compound; case; method; remark; result
the reaction CH3C(CH2)CH2* → CH3C(CH)CH2* + H* on Si-terminated Mo3Si(110); -; rev-vdW-DF2; not checked against measurements; reaction energy relative to isolated adsorbed species, without coadsorbate interactions 0.21 eV
pair of neutral Mg and Se atoms in vacuum; vs. Ecm, classical scattering on the repulsive part of V(r), lowest state found; scalar-relativistic r²SCAN; not checked against measurements; "diffusion cross section at 100 eV 3.15 Å²; diffusion cross section at 300 eV 1.81 Å²; diffusion cross section at 1000 eV 0.906 Å²; diffusion cross section at 3000 eV 0.413 Å²"
bare W(110) versus amorphous Si3N4 with 4.3 NH2 and 4.3 NH per nm²; "initial uptake of tricarbonyl(cycloheptatriene)molybdenum after the inhibitor trimethoxy(propyl)silane (100 Pa; a full layer wherever it stays), precursor at 10 Pa"; transition-state theory on optB88-vdW//r²SCAN+rVV10 (no better than guessing on published processes); "r2SCAN+rVV10 missed its lab check on sticking probabilities; first steps on ideal surfaces, not a film's selectivity; one patch of a glass that a learned potential made; the slab has a lower form; this approach missed its lab check on selectivity"; orders of magnitude by which uptake on W(110) is faster than on Si₃N₄ at 150 °C 1.1
HfO₂ with the monoclinic P21/c structure, Gd acceptors on 12.5% of the cation sublattice, O-site vacancies (3.12%) providing charge compensation; Hf₂₈Gd₄O₆₂ SQS supercell, one configuration, matched to the polar phase's (001) plane at -2% biaxial strain, own lowest-energy orientation; r²SCAN+rVV10; -; "crystal density 10.067 g cm⁻³; effective infrared-active mode frequency 348 cm-1"